{"compound": "Cu4Zr2Se3S3", "space_group": "Cm", "method": "DFT-PBEsol", "calculated VBM–CBM gap [eV]": 0.23}